Compound	System	Method	Remark	Average O 1s XPS binding-energy shift (initial-state approximation, referenced to the same atoms without the defect) [eV]
amorphous In-Ga-Zn oxide (In:Ga:Zn = 4:1:1)	11 O atoms (those within 4 Å of the defect) at an O vacancy holding one H (charge +1; as H on metal; the missing O was bonded to 3 In; nearest metals In at 2.1 Å, In at 2.2 Å, In at 2.2 Å, In at 3.0 Å and In at 3.5 Å)	r²SCAN	not checked against measurements; a learned potential made the glass; without the cell's charged background, about 0.2 eV higher per unit of positive charge	0.21
amorphous oxide of Ga and Zn in the atomic ratio 2:1	13 O atoms (those within 4 Å of the defect) at an O vacancy holding one H (charge +1; as H on metal; the missing O was bonded to 3 Ga; nearest metals Ga at 1.8 Å, Ga at 1.9 Å, Ga at 2.8 Å, Ga at 3.5 Å and Ga at 3.7 Å)	r²SCAN	not checked against measurements; a learned potential made the glass; includes a lasting rearrangement of the glass; without the cell's charged background, about 0.2 eV higher per unit of positive charge	-0.02